Task: estimate the r2SCAN + SOC result for conduction-band electrons in cesium uranyl tetrachloride (C2/m, #12) (remark: The electrons are so heavy that they may hop rather than move in bands, which the calculation assumes).
Answer: absolute Seebeck coefficient S(T = 900 K) at doping level N = 1e+18 cm⁻³ -797 uV/K, absolute Seebeck coefficient S(T = 900 K) at doping level N = 1e+19 cm⁻³ -599 uV/K, absolute Seebeck coefficient S(T = 900 K) at doping level N = 1e+20 cm⁻³ -400 uV/K and absolute Seebeck coefficient S(T = 900 K) at doping level N = 1e+21 cm⁻³ -196 uV/K

Q: What does r2SCAN + SOC give for hole transport in SnLa2O2S3 (Pnma, #62)?
A: The absolute Seebeck coefficient S(T = 900 K) at doping level N = 1e+18 cm⁻³ is 728 uV/K, the absolute Seebeck coefficient S(T = 900 K) at doping level N = 1e+19 cm⁻³ is 530 uV/K, the absolute Seebeck coefficient S(T = 900 K) at doping level N = 1e+20 cm⁻³ is 337 uV/K and the absolute Seebeck coefficient S(T = 900 K) at doping level N = 1e+21 cm⁻³ is 164 uV/K.

Task: estimate the HSE06 + SOC result for hole transport in potassium hexahydroxoplumbate(IV) (R-3, #148).
Answer: absolute Seebeck coefficient S(T = 900 K) at doping level N = 1e+18 cm⁻³ 853 uV/K, absolute Seebeck coefficient S(T = 900 K) at doping level N = 1e+19 cm⁻³ 655 uV/K, absolute Seebeck coefficient S(T = 900 K) at doping level N = 1e+20 cm⁻³ 456 uV/K and absolute Seebeck coefficient S(T = 900 K) at doping level N = 1e+21 cm⁻³ 256 uV/K

Q: What does r2SCAN + SOC give for hole transport in ordered BaSr1.5Ca0.5MgSi2O8 (Pm, #6)?
A: The absolute Seebeck coefficient S(T = 900 K) at doping level N = 1e+18 cm⁻³ is 859 uV/K, the absolute Seebeck coefficient S(T = 900 K) at doping level N = 1e+19 cm⁻³ is 661 uV/K, the absolute Seebeck coefficient S(T = 900 K) at doping level N = 1e+20 cm⁻³ is 463 uV/K and the absolute Seebeck coefficient S(T = 900 K) at doping level N = 1e+21 cm⁻³ is 265 uV/K.

Task: estimate the r2SCAN + SOC result for conduction-band electrons in ordered AgGa0.5Al0.5Te2 (I-4, #82).
Answer: absolute Seebeck coefficient S(T = 900 K) at doping level N = 1e+18 cm⁻³ -500 uV/K, absolute Seebeck coefficient S(T = 900 K) at doping level N = 1e+19 cm⁻³ -317 uV/K, absolute Seebeck coefficient S(T = 900 K) at doping level N = 1e+20 cm⁻³ -178 uV/K and absolute Seebeck coefficient S(T = 900 K) at doping level N = 1e+21 cm⁻³ -76 uV/K

Task: estimate the HSE06 + SOC result for conduction-band electrons in MgGe2O5 (C2/c, #15).
Answer: absolute Seebeck coefficient S(T = 900 K) at doping level N = 1e+18 cm⁻³ -492 uV/K, absolute Seebeck coefficient S(T = 900 K) at doping level N = 1e+19 cm⁻³ -297 uV/K and absolute Seebeck coefficient S(T = 900 K) at doping level N = 1e+20 cm⁻³ -124 uV/K

Q: What does r2SCAN + SOC give for hole transport in ordered SnSe0.5S1.5 (Cm, #8) (remark: The undoped crystal's own electrons and holes change the coefficient by 10 μV/K or more up to 10¹⁸ per cm³ at 900 K, and the second set's often at heavier doping and lower temperature too. Those values hang on the gap, and on giving electrons and holes the same relaxation time. r2SCAN usually makes a gap too narrow. HSE06 gives these bands a gap of 1.79 eV)?
A: The absolute Seebeck coefficient S(T = 900 K) at doping level N = 1e+18 cm⁻³ is 751 uV/K, the absolute Seebeck coefficient S(T = 900 K) at doping level N = 1e+19 cm⁻³ is 584 uV/K, the absolute Seebeck coefficient S(T = 900 K) at doping level N = 1e+20 cm⁻³ is 387 uV/K and the absolute Seebeck coefficient S(T = 900 K) at doping level N = 1e+21 cm⁻³ is 200 uV/K.

Q: What does r2SCAN + SOC give for conduction-band electrons in Lu2CaO4 (Cmcm, #63)?
A: The absolute Seebeck coefficient S(T = 900 K) at doping level N = 1e+18 cm⁻³ is -607 uV/K, the absolute Seebeck coefficient S(T = 900 K) at doping level N = 1e+19 cm⁻³ is -410 uV/K, the absolute Seebeck coefficient S(T = 900 K) at doping level N = 1e+20 cm⁻³ is -218 uV/K and the absolute Seebeck coefficient S(T = 900 K) at doping level N = 1e+21 cm⁻³ is -71 uV/K.

Q: What does HSE06 + SOC give for hole transport in Ca2BaSb2 (P-3m1, #164)?
A: The absolute Seebeck coefficient S(T = 900 K) at doping level N = 1e+18 cm⁻³ is 706 uV/K, the absolute Seebeck coefficient S(T = 900 K) at doping level N = 1e+19 cm⁻³ is 508 uV/K, the absolute Seebeck coefficient S(T = 900 K) at doping level N = 1e+20 cm⁻³ is 317 uV/K and the absolute Seebeck coefficient S(T = 900 K) at doping level N = 1e+21 cm⁻³ is 155 uV/K.

Task: estimate the r2SCAN + SOC result for hole transport in Ruddlesden-Popper Zr2Ba3S7 (I4/mmm, #139) (remark: The undoped crystal's own electrons and holes change the coefficient by 10 μV/K or more up to 10¹⁸ per cm³ at 600 K and up to 10¹⁹ at 900 K, and the second set's often at heavier doping and lower temperature too. Those values, of which some even have their sign reversed, hang on the gap, and on giving electrons and holes the same relaxation time. r2SCAN usually makes a gap too narrow. HSE06 gives these bands a gap of 1.24 eV).
Answer: absolute Seebeck coefficient S(T = 900 K) at doping level N = 1e+18 cm⁻³ -264 uV/K, absolute Seebeck coefficient S(T = 900 K) at doping level N = 1e+19 cm⁻³ 448 uV/K, absolute Seebeck coefficient S(T = 900 K) at doping level N = 1e+20 cm⁻³ 376 uV/K and absolute Seebeck coefficient S(T = 900 K) at doping level N = 1e+21 cm⁻³ 196 uV/K

Q: What does HSE06 + SOC give for holes in Ba3SrTa2O9 (P-3m1)?
A: The absolute Seebeck coefficient S(T = 900 K) at doping level N = 1e+18 cm⁻³ is 853 uV/K, the absolute Seebeck coefficient S(T = 900 K) at doping level N = 1e+19 cm⁻³ is 655 uV/K, the absolute Seebeck coefficient S(T = 900 K) at doping level N = 1e+20 cm⁻³ is 456 uV/K and the absolute Seebeck coefficient S(T = 900 K) at doping level N = 1e+21 cm⁻³ is 258 uV/K.

Task: estimate the r2SCAN + SOC result for conduction-band electrons in cesium sodium bismuth chloride (Fm-3m, #225).
Answer: absolute Seebeck coefficient S(T = 900 K) at doping level N = 1e+18 cm⁻³ -719 uV/K, absolute Seebeck coefficient S(T = 900 K) at doping level N = 1e+19 cm⁻³ -520 uV/K, absolute Seebeck coefficient S(T = 900 K) at doping level N = 1e+20 cm⁻³ -323 uV/K and absolute Seebeck coefficient S(T = 900 K) at doping level N = 1e+21 cm⁻³ -124 uV/K

Q: What does r2SCAN + SOC give for conduction-band electrons in AuAgSr2O4 (C2/m, #12)?
A: The absolute Seebeck coefficient S(T = 900 K) at doping level N = 1e+18 cm⁻³ is -761 uV/K, the absolute Seebeck coefficient S(T = 900 K) at doping level N = 1e+19 cm⁻³ is -563 uV/K, the absolute Seebeck coefficient S(T = 900 K) at doping level N = 1e+20 cm⁻³ is -365 uV/K and the absolute Seebeck coefficient S(T = 900 K) at doping level N = 1e+21 cm⁻³ is -172 uV/K.

Q: What does HSE06 + SOC give for hole transport in monazite-type calcium selenate (remark: The holes are so heavy that they may hop rather than move in bands, which the calculation assumes)?
A: The absolute Seebeck coefficient S(T = 900 K) at doping level N = 1e+18 cm⁻³ is 863 uV/K, the absolute Seebeck coefficient S(T = 900 K) at doping level N = 1e+19 cm⁻³ is 664 uV/K, the absolute Seebeck coefficient S(T = 900 K) at doping level N = 1e+20 cm⁻³ is 466 uV/K and the absolute Seebeck coefficient S(T = 900 K) at doping level N = 1e+21 cm⁻³ is 268 uV/K.

Q: What does r2SCAN + SOC give for conduction-band electrons in Cd2YbSb2 (P-3m1, #164) (remark: The undoped crystal's own electrons and holes change the coefficient by 10 μV/K or more up to 10²⁰ per cm³ at 300 K, up to 10²⁰ at 600 K and up to 10²¹ at 900 K, and the second set's often at heavier doping and lower temperature too. Those values hang on the overlap, and on giving electrons and holes the same relaxation time. r2SCAN can close a real gap)?
A: The absolute Seebeck coefficient S(T = 900 K) at doping level N = 1e+18 cm⁻³ is -76 uV/K, the absolute Seebeck coefficient S(T = 900 K) at doping level N = 1e+19 cm⁻³ is -76 uV/K, the absolute Seebeck coefficient S(T = 900 K) at doping level N = 1e+20 cm⁻³ is -75 uV/K and the absolute Seebeck coefficient S(T = 900 K) at doping level N = 1e+21 cm⁻³ is -65 uV/K.

Q: What does HSE06 + SOC give for conduction-band electrons in BiYO4 (P21/c, #14)?
A: The absolute Seebeck coefficient S(T = 900 K) at doping level N = 1e+18 cm⁻³ is -543 uV/K, the absolute Seebeck coefficient S(T = 900 K) at doping level N = 1e+19 cm⁻³ is -347 uV/K, the absolute Seebeck coefficient S(T = 900 K) at doping level N = 1e+20 cm⁻³ is -167 uV/K and the absolute Seebeck coefficient S(T = 900 K) at doping level N = 1e+21 cm⁻³ is -55 uV/K.